Calculations on an N atom (in a molecule with no bond to the surface; bonded to 2 C and Ta; N-C 1.45 Å, N-Ta 1.98 Å) of intact adsorbed Ta(NMe2)5 on Si(100)-(2×1), with one H on each dimer atom (coverage 0.85 per nm²) with r2SCAN+rVV10 yield a height h above the top non-H atom of the adsorbate-free slab of 6.5 angstrom.
With LAK with a full core hole on r2SCAN geometries, we obtain for an O atom (neighbours In at 2.03 Å (which has 4 O), In at 2.05 Å (4 O), In at 2.17 Å (6 O); 2.59 Å from the defect) at an O vacancy (charge +2; the missing O was bonded to 4 In; nearest metals In at 2.4 Å, In at 2.5 Å, In at 2.5 Å, In at 2.7 Å and Zn at 3.5 Å) in amorphous indium zinc oxide with an atomic In:Zn ratio of 2:1 (remark: such values missed their lab check; a learned potential made the glass) an O K-edge XAS onset shift vs. the same atom in the defect-free structure of -0.36 eV and a shift in the center of gravity of the O K-edge absorption relative to the same atom without the defect of -0.15 eV.
With DFT (r2SCAN), we obtain for Cd_i diffusion in W2C (tungsten hemicarbide) [No. 162] a q_Bader(Cd) at the transition state of -0.08 e, a Cd magnetic moment at the saddle point of 0 μB, a relaxation volume at the saddle point of 19.7 Å3, a d_min(Cd-W) at the TS of 2.43 angstrom and a d_min(Cd-C) at the TS of 2.51 angstrom.
Calculations on the oxygen recoil atom in InGaZnO4 (indium gallium zinc oxide) (layered, ordered Ga/Zn sites, lattice constants b < a < c, 1 Ga + 3 In neighbours, 182 atoms, T = 0 K, PKA direction [-0.05 1 0.05], 39° from the nearest bond direction, impact parameter 0.5 Å on the O atom 3.3 Å along the path, single run with E_PKA = 15.7 eV) with RPBE on r2SCAN geometries (remark: not checked against measurements; may depend on the k-points and the cell's size) yield a stored energy E_stored of the displacement damage after structural relaxation of 5.72 eV.
Calculations on one osmium atom adsorbed on a 1T-phase ZrS2 monolayer with DFT-PBEsol (remark: the same calculation in r2SCAN+rVV10 missed its lab check on barriers; assumes that the spin changes freely along the path) yield a hopping barrier along the easiest diffusion direction of 0.722 eV.
Calculations on the reaction SiH2I2* → SiHI2* + H* on Si-terminated NiSi2(111) precovered with 1.7 PF3 per nm² (in-plane cell area 1.15 nm²) with harmonic transition-state theory on RPBE//rev-vdW-DF2 (remark: an adsorbed state may be short-lived; the reactant is unbound in this method, so this means little) yield a log₁₀ of the forward rate constant kf (s⁻¹) at 200 °C of 6.0, a log₁₀ of the forward rate constant kf (s⁻¹) at 300 °C of 7.1 and a log₁₀ of the forward rate constant kf (s⁻¹) at 400 °C of 7.9.
With DFT (r2SCAN), we obtain for an In atom (with a share of the trapped electrons; neighbours O at 2.11, 2.12 and 2.14 Å; H at 2.25 Å; nearest metal In at 2.87 Å; 1.47 Å from the defect) at an O vacancy with one H 2.3 Å away (charge -1; as H on metal; the missing O was bonded to 3 In; the metals nearest to the vacant site are In at 1.5 Å, In at 1.9 Å, In at 2.3 Å, In at 3.1 Å and In at 3.5 Å) in amorphous In-Ga-Zn oxide (In:Ga:Zn = 10:1:1) (remark: such values missed their lab check, which had only other elements; a learned potential made the glass; it may ionize in a larger cell; metals trap two of the electrons, and in HSE06 such forms are almost never as stable as charge +1) a nuclear quadrupole interaction constant C_Q(¹¹⁵In) of -161 MHz and a quadrupolar asymmetry parameter ηQ of 0.46.
Calculations on Pt incorporated on the Al sublattice in AlN (aluminium nitride) (charge +1, spin 1, about C3v symmetry, nucleus: Al with 4 N at 1.88 to 1.90 Å, 5.39 Å from the atom with the most spin, mean of 3 alike) with hybrid DFT (HSE06) (remark: the isotropic part lacks core polarization) yield an isotropic ²⁷Al HFCC of -0.34 MHz and a b(²⁷Al) = (A∥ − A_iso)/2 of 0.17 MHz.
Calculations on Rh on Al's site in GaAl3P4 [P-43m] (an ordered alloy) with hybrid DFT (HSE06) (remark: less sure for a partly filled d or f shell; a charge may not be stable) yield a (+/2+) double donor level above the valence band of 0.17 eV, a (+/2+) double donor level below the conduction band of 2.14 eV, a (2−/−) double acceptor level above the valence band of 2.28 eV and a (2−/−) double acceptor level below the conduction band of 0.03 eV.
With r2SCAN on r2SCAN+rVV10 geometries, we obtain for a Cl atom (in BCl2; bonded to B, and to Zr of the surface; one of 2 alike) of the adsorbed product of the step O-H* + BCl3 → O-BCl2* + HCl on ZrO2(-111) (monoclinic, hydroxylated, bridging OH at 4.5 nm⁻²) (adsorbate coverage of 0.75 per nm²) (remark: the product may have lower forms) an atoms-in-molecules (AIM) charge on Cl in the ground state of -0.69 e, a Bader charge of Cl with the core hole (hole charge included) of 0.03 e and a ΔN_Bader of the adsorbate (core-hole state minus ground state, overestimates charge transfer) of 0.25.
With DFT (r2SCAN), we obtain for an extra Rh atom in amorphous Zr2Al2O7 (charge +3, Fermi level at mid-gap, mean over cells' lowest sites) (remark: not checked against measurements; a learned potential made the glass) a dissolution energy relative to bulk Rh of 3.25 eV and a dissolution energy with respect to a free Rh atom of -2.15 eV.
With TASK, we obtain for an interstitial H atom near the interface of a Si4O5N2 layer on Si(001) (depth 1.3 Å in Si (interface 1), bonded to 1 N in charge state +1 and to 1 Si in charge state -1) (remark: one site in one model; its rebonding leaves an atom further out short of a bond; its depth differs with its charge; the same calculation in HSE06 missed its lab check) a U_eff = E(q+1) + E(q−1) − 2E(q) at q = 0 of -0.79 eV.
With BEEF-vdW on rev-vdW-DF2 geometries, we obtain for an ordered monolayer of the thiol C11H22S (R-SH → RS* + ½ H2, R = undec-10-enyl) on unmodified iridium (111) (5.24 molecules/nm², 1 per cell) (remark: not checked against measurements; a thicker slab probably binds a little more strongly) an average reaction energy per adsorbate (uncoated surface and gas as reference, negative = favourable) of -1.89 eV.
Calculations on a defect pair of Al incorporated on the Y sublattice and Zr incorporated on the Y sublattice in cubic yttrium sesquioxide [No. 206] (ground-state structure at each charge state q) with hybrid DFT (HSE06) (remark: not checked against measurements) yield a defect relaxation volume in charge state +2 at EF = E_VBM of -17.9 Å3 and a relaxation volume in charge state +2 with the Fermi level at the conduction band minimum of -8.6 Å3.
Calculations on the reaction SiH2* → SiH* + H* (decomposition of an adsorbed fragment; the group's H moves to a surface Ge atom that is bonded to its site) bridging neighbouring atoms of two dimers in one row (Ge and Ge) on otherwise clean Ge(001)-2x1 strained in plane by −3.0% (A = 2.41 nm² per surface cell) with RPBE//r2SCAN+rVV10 (remark: r2SCAN+rVV10 missed its lab check on barriers; a state with two lone dangling bonds may have a lower, spin-polarized form) yield an activation energy barrier (Ea) of 1.16 eV and an activation energy for the back reaction of 0.58 eV.
With HSE06 + one-dimensional multiphonon theory, we obtain for Zn incorporated on the Si sublattice in 4H-carborundum [No. 186] (hexagonal Si site, spin moment 1 μB in charge state -1 and 0 μB in charge state -2) (remark: from an extrapolated curve; other routes probably dominate; such values missed their lab check badly, and real capture can be far faster) a σp(T = 300 K) for direct multiphonon capture of a hole at a defect of charge -2 of 7e-17 cm², a σp(T = 150 K) for direct multiphonon capture of a hole at a defect of charge -2 of 8.6e-17 cm², a σp(T = 450 K) for direct multiphonon capture of a hole at a defect of charge -2 of 9.6e-17 cm², a direct multiphonon hole capture coefficient at 300 K for the defect in charge state -2 of 6.4e-10 cm³/s and an activation energy of the hole capture cross section near 300 K for charge state -2 of 0.01 eV.
Calculations on Be segregant at the Σ3 (111)[1-10] STGB in bcc Mo (one segregated atom for every 0.69 nm² of boundary) with DFT (r2SCAN) (remark: not checked against measurements) yield an E(solute at its most stable site on either fracture surface) − E(solute on a substitutional site in bulk Mo) of -1.02 eV.
Calculations on diffusion of the interstitial H along the coincidence interface of tetragonal MoSi2(110) with Si-terminated 3C-SiC(111) (matched at 4:9 surface cells, rotated by 0.1°, SiC strained by -2% and -2.3%) with DFT (r2SCAN) (remark: this method missed its lab check; an idealized interface) yield a segregation energy relative to the same defect in bulk MoSi2 (negative = favourable) of -1.25 eV.
With r2SCAN on r2SCAN+rVV10 geometries, we obtain for a free-standing (010) film of 6 cation layers cut from polar orthorhombic (Pca21) Hf0.5Zr0.5O2 (polar axis c, Hf and Zr in alternate planes, at +3% biaxial strain, bare) (remark: not checked against measurements; it may have no barrier to the lower form; only metastable) a γ_surf (mean of both faces, relative to the equally strained crystal) of 1.81 J m-2, a formation energy from unstrained monoclinic (P21/c) bulk of 641.5 meV per cation and an abs(E_vac(top face) − E_vac(bottom face)) of 0.00 eV.
With HISS, we obtain for near-interfacial O_i defect in an a-Al2O3/a-InGaZnO4 stack (4.1 Å into the amorphous InGaZnO4 from interface 2, bonded to 1 Ga + 1 O + 1 Zn at charge 0, bonded to 1 Al + 2 In + 1 Zn at charge -2) (remark: one site in one model; includes a wider rearrangement of the stack; not converged with the cell's size; its depth differs with its charge; the same calculation in HSE06 missed its lab check) an Et − Ev (0/-2), a-InGaZnO4 of 1.88 eV.
With PBEsol ΔSCF on r2SCAN+rVV10 geometries, we obtain for a Si atom (in C5H16NSi2; bonded to N and 3 C) of reacted SiMe3(NHSiMe3) (split into C5H16NSi2 (on N and Si) and CH3 (on Si)) on bare β-Si3N4 (0001) surface (adsorbate coverage of 0.67 per nm²) (remark: its lab check passed, but had no case like this; the surface is metastable, as it has a lower form; other products may be lower) a Si 2p3/2 BE (vs. E_vac of the adsorbate-free surface, one-point calibration to experiment) of 107.01 eV and a Si 2p3/2 core-level shift with respect to the substrate line of 0.29 eV.
Calculations on S incorporated on the Sb sublattice in ordered AlSb0.125As0.875 [No. 216] (ordered alloy, at the chemical-potential limit that minimizes the defect formation energy, μ_S = -2.07 eV and μ_Sb = -0.54 eV referenced to the elements) with r2SCAN with HSE06 band edges + a hydrogenic model with r2SCAN's band mass (remark: not checked against measurements) yield a formation energy (charge 0, Fermi level at VBM) of 0.59 eV.
Calculations on a defect pair of C incorporated on the P sublattice and interstitial H in InP (indium monophosphide) (q = 0) with DFT (r2SCAN) (remark: such values missed their lab check, which had only other elements; one k-point can split like atoms by about 0.3 eV) yield an initial-state In 3d core-level shift (CLS) in binding energy vs. pristine bulk, mean over 3 atoms 2.4 Å from the defect centre of -0.27 eV, a defect-induced change in the 3d binding energy of one indium atom 2.8 Å from the center of the defect (initial-state model, relative to the perfect crystal) of 0.67 eV, an initial-state P 2p core-level shift (CLS) in binding energy vs. pristine bulk, mean over 3 atoms 4.0 Å from the defect centre of 0.21 eV, an initial-state P 2p core-level shift (CLS) in binding energy vs. pristine bulk, mean over 4 atoms 4.1 Å from the defect centre of -0.05 eV and an initial-state P 2p core-level shift (CLS) in binding energy vs. pristine bulk, mean over 3 atoms 4.4 Å from the defect centre of -0.13 eV.
With r2SCAN+rVV10, we obtain for the band of the antisymmetric C-H stretch of CH3 bonded to Si (6 modes per cell) at the reacting site before the step O-SiMe3* + HfCl4 → O-HfCl3* + SiMe3Cl (earlier: SiMe3(NMe2) binds at O-H and loses NMe2 as HNMe2) on α-cristobalite SiO2(101) with a single-silanol density of 4.9 nm⁻² (in-plane cell area of 1.6 nm²) (remark: such values missed their lab check in r2SCAN+rVV10) a lowest harmonic frequency in the band of 3089 cm-1, a harmonic frequency ω of the band's highest-frequency mode of 3098 cm-1, a harmonic frequency (E ⊥ surface) of 3097 cm-1 and a harmonic frequency for in-plane polarization of 3091 cm-1.
Calculations on the elementary step Ta(CH3O)4(NH3)* → Ta(CH3O)4(NH2)* + H* on the N-terminated (10-11) surface of ε-phase TaN with RPBE//rev-vdW-DF2 (remark: this method puts whole depositions too far uphill; a bond is so stretched that an adsorbate may be little more than its pieces) yield a reaction energy with each species adsorbed separately of -0.60 eV.
With HSE06 ΔSCF on r2SCAN geometries, we obtain for a defect pair of In incorporated on the Hf sublattice and S incorporated on the O sublattice in baddeleyite-type hafnium(IV) oxide (charge +3, on the O site with 4 Hf at 2.14 to 2.25 Å, atom: In with 6 O at 2.04 to 2.46 Å and 1 S at 2.59 Å, part of the defect) (remark: such values missed their lab check, which had only other elements) an In 3d core-level shift with respect to In_Hf in the -1 charge state of 0.92 eV.
With DFT (r2SCAN), we obtain for Ag incorporated on the Si sublattice where Si-terminated CoSi2(111) meets β-Si3N4(0001) in a coincidence lattice (area per solute 0.49 nm², supercell with 4:1 surface cells, rotation angle 0°, in-plane strains in Si3N4 of -1.2% and -1.2%) (remark: not checked against measurements; an idealized interface, with no sites tried inside the Si3N4; depends on the coverage, as the cell is narrow) an E_seg at the most stable segregation site, relative to a substitutional site in bulk CoSi2 (negative if bound) of -0.56 eV.
Calculations on the reaction Sn-O + H2O → Sn-OH + H-O of one molecule with one Sn-O bond in vitreous SnO2 (empty glass, r(Sn–O) = 1.97 Å, one bond chosen for a low product energy, attacked SnO_5, leaving OSn_2, angle to the bond 142°) with r2SCAN+rVV10 (remark: a learned potential made the glass) yield a Bader charge on Sn at the site of attack of 2.50 e and a Bader charge on the leaving O atom of -1.26 e.
With r2SCAN with half a core hole, we obtain for a random O atom in a-In–Ga–Zn–O with cation ratio In:Ga:Zn = 1:4:1 (defect-free) (remark: such values missed their lab check; a learned potential made the glass) a spectral centre of mass of the O K-edge absorption (528 to 548 eV, 1 eV smearing, calibrated using the measured peak of ZnO, maximum among 64 sites) of 539.91 eV, a 1σ spread of the O K-edge absorption centroid over 64 sites of 0.27 eV, a site-averaged O K-edge NEXAFS centroid for the 12 atoms with a first coordination shell of 2 Ga and 1 Zn (528–548 eV window, 1 eV broadening, calibrated to the experimental peak position of ZnO) of 539.17 eV, a site-averaged O K-edge XANES centroid for O coordinated by 3 Ga (14 sites, range 528–548 eV, broadening 1 eV, aligned to the experimental ZnO peak) of 539.35 eV, a site-averaged O K-edge NEXAFS centroid for the 3 atoms with a first coordination shell of 3 Ga and 1 Zn (528–548 eV window, 1 eV broadening, calibrated to the experimental peak position of ZnO) of 539.20 eV and a site-averaged O K-edge NEXAFS centroid for the 15 atoms with a first coordination shell of 1 In and 2 Ga (528–548 eV window, 1 eV broadening, calibrated to the experimental peak position of ZnO) of 539.04 eV.
Calculations on aqueous-phase scission of the silicon–germanium bond in Si(GeH3)(OH)2-GeH3 (a molecular model for SiGe) by the F⁻ ion (1 M etchant, 4 more waters treated explicitly, associative channel) with ωB97M-V/SMD//B3LYP-D4 (remark: this method missed its lab check) yield a ΔE_elec of the product complex vs. separated reactants of -131.6 kJ/mol.
With one-shot HSE06 on r2SCAN+rVV10 orbitals and geometries, we obtain for a free-standing (001) film of 6 cation layers cut from antipolar orthorhombic (Pbca) HfO2 (indexed on a 10.0 × 5.2 × 5.0 Å cell, bare, doped with 2 La for Hf and 1 O vacancy per 52 Å² cell, dopants in the second cation layer) (remark: not checked against measurements; includes a lasting rearrangement of the host) a dopant solution energy (source: hexagonal La2O3, sink: monoclinic HfO2) of 0.082 eV per La.
Calculations on Mn on Ti's site in tetragonal SrTiO3 [I4/mcm] (net spin 3 μB at charge 0 and 4 μB at charge -1) with DFT (r2SCAN) (remark: depends on the cell's size; may include a distortion of the host itself; such energies were too low in their lab check) yield a vertical photoionization energy for electron emission from charge state -1 of 1.35 eV and a vertical luminescence energy for valence-band hole capture, initial defect charge -1 of 0.95 eV.